Simulation summary

## HfTiGe2Si2 (F222)
DFT (PBE) results
V/N: 16.2 A^3/atom